With PBEsol, we obtain for BaAg2HfSe4 in I222 (remark: doubtful) a mean electronic relative permittivity of 8.333 and a long-wavelength refractive index (mean over directions) of 2.887.
Calculations on Ti4N4SO in Cm with PBEsol yield a mean electronic relative permittivity of 7.015 and a long-wavelength refractive index (mean over directions) of 2.649.
Calculations on Be6NiO8 in Fm-3m with AK13 yield a mean electronic relative permittivity of 4.232, a long-wavelength refractive index (mean over directions) of 2.057 and a birefringence (extraordinary less ordinary index) of 0.000.
With GAM, we obtain for tetragonal GaAl4P2As3 in I-4m2 a mean electronic relative permittivity of 8.785 and a long-wavelength refractive index (mean over directions) of 2.964.
With PBEsol, we obtain for cubic K4Ba4Hg4Bi3Sb in P-43m (remark: doubtful) a mean electronic relative permittivity of 20.04 and a long-wavelength refractive index (mean over directions) of 4.477.
Calculations on trigonal AlSiS3 in P-31m with PBEsol yield a mean electronic relative permittivity of 7.080 and a long-wavelength refractive index (mean over directions) of 2.661.
Calculations on tetragonal Sn2ZrTiO6 in I4mm with PBEsol yield a mean electronic relative permittivity of 6.896 and a long-wavelength refractive index (mean over directions) of 2.626.
Calculations on monoclinic Ba2SO5 in C2 with PBEsol yield a mean electronic relative permittivity of 3.598 and a long-wavelength refractive index (mean over directions) of 1.897.